- NiSc4N4H in #139: DFT (r2SCAN) E_form -1.66 eV atom⁻¹